Ce6Si4S17 (space group P-1); DFT-PBEsol; magnetic moment: 0.2 μB/atom